Computed values

At the LAK on r²SCAN geometries level, a Ga atom (bonded to 5 O; 3.91 Å from the defect) at an O vacancy (charge +2; the missing O was bonded to 3 In and 1 Ga; nearest metals Ga at 1.8 Å, In at 2.1 Å, In at 2.1 Å, In at 2.6 Å and Ga at 3.8 Å) in amorphous In-Ga oxide (In:Ga = 2:1) (remark: such values missed their lab check; a learned potential made the glass; includes a lasting rearrangement of the glass) shows a ⁷¹Ga NMR quadrupolar coupling parameter C_Q of 7.9 MHz.
According to r²SCAN with semicore states, a Ga atom (bonded to 5 O at 1.81 to 2.02 Å) in amorphous Ga2O3 (defect-free, quenched sample 8) (remark: such values missed their lab check; a learned potential made the glass) has a ⁷¹Ga NMR quadrupolar coupling parameter C_Q of -28.9 MHz.
At the r²SCAN with semicore states level, a Ga atom (bonded to 4 O at 1.82 to 1.88 Å) (the highest in coupling of 3 such) in a-Ga-Zn-O (cation ratio Ga:Zn = 1:1) (pristine structure from quench run 4) (remark: such values missed their lab check; a learned potential made the glass) shows a ⁷¹Ga NMR quadrupolar coupling parameter C_Q of 14.8 MHz.
At the HSE06 on r²SCAN geometries level, a Ga atom (bonded to 4 O; 3.50 Å from the defect) at interstitial H (charge -1; as H on metal; nearest metals Ga at 1.7 Å, Ga at 1.8 Å, Ga at 2.7 Å, Ga at 3.2 Å and Ga at 3.2 Å) in a-In-Ga-O (cation ratio In:Ga = 1:5) (remark: such values missed their lab check; a learned potential made the glass; usually not the lowest form at this charge) shows a ⁷¹Ga NMR quadrupolar coupling parameter C_Q of 18.4 MHz.
At the HSE06 on r²SCAN geometries level, a Ga atom (bonded to 4 O; 3.04 Å from the defect) at an O vacancy holding one H (charge +1; as H on metal; the missing O was bonded to 1 Ga and 3 Zn; nearest metals Zn at 1.7 Å, Zn at 2.1 Å, Zn at 2.2 Å, Ga at 3.0 Å and Zn at 3.4 Å) in amorphous Ga-Zn oxide (Ga:Zn = 1:5) (remark: such values missed their lab check; a learned potential made the glass) shows a ⁷¹Ga NMR quadrupolar coupling parameter C_Q of 25.7 MHz.
According to HSE06 on r²SCAN geometries, a Ga atom (with a share of the trapped electrons; neighbours O at 1.85, 1.87 and 1.96 Å; nearest metal Ga at 2.42 Å; 1.59 Å from the defect) at an O vacancy holding one H (charge -1; as H on metal; the missing O was bonded to 3 Ga; nearest metals Ga at 1.6 Å, Ga at 1.7 Å, Ga at 2.1 Å, Ga at 3.4 Å and Ga at 3.5 Å) in a-In–Ga–Zn–O with cation ratio In:Ga:Zn = 1:4:1 (remark: such values missed their lab check; a learned potential made the glass; metals trap two of the electrons, and in HSE06 such forms are almost never as stable as charge +1; the sign means little, as η is near 1) has a ⁷¹Ga NMR quadrupolar coupling parameter C_Q of 13.7 MHz and a η (EFG) of 0.82.
According to DFT-r2SCAN, a Ga atom (bonded to 4 O; 3.73 Å from the defect) at an O vacancy (charge 0; the missing O was bonded to 2 Ga and 1 Zn; nearest metals Ga at 1.5 Å, Ga at 1.5 Å, Zn at 2.0 Å, Ga at 2.9 Å and Zn at 3.5 Å) in a-In–Ga–Zn–O with cation ratio In:Ga:Zn = 1:3:2 (remark: such values missed their lab check; a learned potential made the glass) has a ⁷¹Ga NMR quadrupolar coupling parameter C_Q of 7.8 MHz and a η (EFG) of 0.19.
According to LAK on r²SCAN geometries, a Ga atom (bonded to 4 O; 4.00 Å from the defect) at an O vacancy (charge 0; the missing O was bonded to 2 Ga and 1 Zn; nearest metals Ga at 1.3 Å, Zn at 1.8 Å, Ga at 2.4 Å, Ga at 2.9 Å and Zn at 3.5 Å) in a-Ga-Zn-O (cation ratio Ga:Zn = 5:1) (remark: such values missed their lab check; a learned potential made the glass) has a ⁷¹Ga NMR quadrupolar coupling parameter C_Q of 23.1 MHz.
According to LAK on r²SCAN geometries, a Ga atom (bonded to 4 O; 3.91 Å from the defect) at interstitial H (charge -1; as a hydroxyl; nearest metals Ga at 2.4 Å, Ga at 2.4 Å, In at 3.0 Å, In at 3.0 Å and Zn at 3.3 Å) in a-In–Ga–Zn–O with cation ratio In:Ga:Zn = 3:1:1 (remark: such values missed their lab check; a learned potential made the glass; metals trap two of the electrons, and in HSE06 such forms are almost never as stable as charge +1; includes a lasting rearrangement of the glass; the sign means little, as η is near 1) has a ⁷¹Ga NMR quadrupolar coupling parameter C_Q of 12.3 MHz.
According to LAK on r²SCAN geometries, a Ga atom (bonded to 4 O; 3.45 Å from the defect) at interstitial H (charge +1; as a hydroxyl; nearest metals Zn at 2.3 Å, Zn at 2.4 Å, Zn at 2.8 Å, Zn at 2.9 Å and In at 2.9 Å) in a-In–Ga–Zn–O with cation ratio In:Ga:Zn = 1:3:6 (remark: such values missed their lab check; a learned potential made the glass; the sign means little, as η is near 1) has a ⁷¹Ga NMR quadrupolar coupling parameter C_Q of 19.6 MHz.
According to HSE06 on r²SCAN geometries, a Ga atom (bonded to 4 O; 3.07 Å from the defect) at an O vacancy holding one H (charge +1; as H on metal; the missing O was bonded to 2 In and 1 Ga; nearest metals In at 1.9 Å, In at 2.1 Å, Ga at 2.7 Å, Ga at 3.1 Å and Ga at 3.4 Å) in a-In–Ga–Zn–O with cation ratio In:Ga:Zn = 3:2:1 (remark: such values missed their lab check; a learned potential made the glass) has a ⁷¹Ga NMR quadrupolar coupling parameter C_Q of -22.5 MHz.
According to HSE06 on r²SCAN geometries, a Ga atom (with a share of the trapped electrons; neighbours O at 1.85, 1.85 and 1.91 Å; nearest metal Zn at 2.72 Å; 1.6 Å from the defect) at an O vacancy (charge 0; the missing O was bonded to 1 In, 1 Ga and 1 Zn; nearest metals Ga at 1.6 Å, In at 1.6 Å, Zn at 2.0 Å, In at 3.3 Å and Zn at 3.4 Å) in amorphous In-Ga-Zn oxide (In:Ga:Zn = 2:1:2) (remark: such values missed their lab check; a learned potential made the glass) has a ⁷¹Ga NMR quadrupolar coupling parameter C_Q of 10.8 MHz and a η (EFG) of 0.60.